formula; symmetry; case; functional; remark; result
AlCuNiNb; F-43m, no. 216; neutral Al on the Nb site (AlNb), 32-atom cell; DFT (LDA); -; DOS within ~0.4 eV of E_F 0.482 states/eV per atom
Ga2Cu2Y; I4/mmm, no. 139; -; DFT-PBEsol; -; DOS within ~0.4 eV of E_F 0.482 states/eV per atom
Co2IrSc4; R-3m, no. 166; Al at the Co position (AlCo), 1 in 8; rVV10; -; DOS within ~0.4 eV of E_F 0.615 states/eV per atom
BiMg2O4; I41/amd, no. 141; neutral Bi on the Mg site (BiMg), 28-atom cell; HISS; -; DOS within ~0.4 eV of E_F 0.179 states/eV per atom
RhWO5; Pmma; -; DFT-PBEsol; -; "DOS within ~0.4 eV of E_F 0.343 states/eV per atom; spin polarisation of the electronic states near the Fermi level 6.69 %; largest on-site spin moment 0.124 μ_B"
Co6Ta2B; Fm-3m, no. 225; -; TM; -; "DOS within ~0.4 eV of E_F 0.532 states/eV per atom; largest on-site spin moment 0.208 μ_B"
Rh5ZrSc4; P4/mmm, no. 123; Ta at the Zr position (TaZr), 1 in 4; vdW-DF3-opt1; -; DOS within ~0.4 eV of E_F 0.618 states/eV per atom
Ti2Ir2Co2GaAl; P-4m2; -; OFR2; -; "DOS within ~0.4 eV of E_F 0.342 states/eV per atom; spin polarisation of the electronic states near the Fermi level 87.70 %; largest on-site spin moment 1.047 μ_B"
Ni4Sc3Y; R-3m, no. 166; neutral vacancy on the Y sublattice (VY), 32-atom cell; DFT-r2SCAN; -; DOS within ~0.4 eV of E_F 0.660 states/eV per atom
Hf2TaS4Te2; Cm, no. 8; -; r²SCAN+rVV10; -; DOS within ~0.4 eV of E_F 0.502 states/eV per atom
cubic SnNi2U; -; neutral vacancy on the Sn sublattice (VSn), 32-atom cell; DFT (LDA); -; "DOS within ~0.4 eV of E_F 1.786 states/eV per atom; spin polarisation of the electronic states near the Fermi level 17.91 %; total spin moment m_s of the cell 4.043 μ_B; largest on-site spin moment 0.950 μ_B"
D019 Ir3W; -; -; LAK; -; DOS within ~0.4 eV of E_F 0.539 states/eV per atom
IrLaCa2Sr; P4/mmm, no. 123; neutral vacancy on the Ca sublattice (VCa) (site 2 of 2), 30-atom cell; DFT-r2SCAN; -; DOS within ~0.4 eV of E_F 0.755 states/eV per atom
Ba3ScNb2O9; P-3m1; -; DFT-PBEsol; -; DOS within ~0.4 eV of E_F 0.202 states/eV per atom
CdPb2SnS4; P4/mmm, no. 123; -; LAK; -; DOS within ~0.4 eV of E_F 0.083 states/eV per atom
δ′-NbN; P63/mmc, no. 194; F at the N position (FN), 25% F; TPSS; -; DOS within ~0.4 eV of E_F 0.562 states/eV per atom
Al10Ba7; R-3m, no. 166; -; DFT-PBEsol; -; DOS within ~0.4 eV of E_F 0.503 states/eV per atom
Ni4Pd8La; I4/mmm, no. 139; -; DFT-r2SCAN; -; "DOS within ~0.4 eV of E_F 0.886 states/eV per atom; spin polarisation of the electronic states near the Fermi level -62.30 %; largest on-site spin moment 0.969 μ_B"
SrNi2Al9; P6/mmm; neutral Al vacancy (2-fold site), 24-atom cell; AM05; -; DOS within ~0.4 eV of E_F 0.279 states/eV per atom
Mo2Zr2C3; P-1, no. 2; -; DFT-PBEsol; -; DOS within ~0.4 eV of E_F 0.446 states/eV per atom
Pd3CaSi2; Imm2, no. 44; -; DFT-PBEsol; -; DOS within ~0.4 eV of E_F 0.369 states/eV per atom
ordered Ba0.5Sr0.5Si2; P2/m, no. 10; -; TPSS; -; DOS within ~0.4 eV of E_F 0.250 states/eV per atom
Ti3ZnN; P63/mmc; neutral H interstitial, 30-atom cell; optPBE-vdW; -; DOS within ~0.4 eV of E_F 0.480 states/eV per atom
Ga3NiLa4; Pmm2, no. 25; -; DFT-r2SCAN; -; DOS within ~0.4 eV of E_F 0.910 states/eV per atom
In2Pd9La; P4/mmm, no. 123; Cd at the In position (CdIn), 1 in 4; DFT-HSE06; -; DOS within ~0.4 eV of E_F 0.431 states/eV per atom
Co3Rh3W2; P-6m2, no. 187; neutral H interstitial (H_i), 24-atom cell; DFT-PBEsol; -; "DOS within ~0.4 eV of E_F 0.721 states/eV per atom; spin polarisation of the electronic states near the Fermi level -5.03 %; total spin moment m_s of the cell 3.945 μ_B; largest on-site spin moment 0.509 μ_B"
AlMoNb2C2; P3m1, no. 156; neutral vacancy on the C sublattice (VC) (site 4 of 4), 48-atom cell; BEEF-vdW; -; DOS within ~0.4 eV of E_F 0.425 states/eV per atom
RhCaN; P42/mmc, no. 131; Ir at the Rh position (IrRh), 1 in 8; DFT-r2SCAN; -; DOS within ~0.4 eV of E_F 0.368 states/eV per atom
Ba3Pd4Au4; I-42m; neutral Au-on-Pd antisite, 33-atom cell; DFT-r2SCAN; doubtful: the average over energy may be far from the value at the Fermi level itself, and can even change the other way; DOS within ~0.4 eV of E_F 0.218 states/eV per atom
Rh2SrO6; P-31m, no. 162; neutral native Sr interstitial (Sr_i), 27-atom cell; DFT-HSE06; -; "DOS within ~0.4 eV of E_F 0.083 states/eV per atom; spin polarisation of the electronic states near the Fermi level -98.93 %; total spin moment m_s of the cell 10 μ_B; largest on-site spin moment 0.884 μ_B"
PdCo2Y4; C2/m, no. 12; -; HISS; -; DOS within ~0.4 eV of E_F 0.411 states/eV per atom
BaPdAlSi2; I-4m2; -; LAK; -; DOS within ~0.4 eV of E_F 0.269 states/eV per atom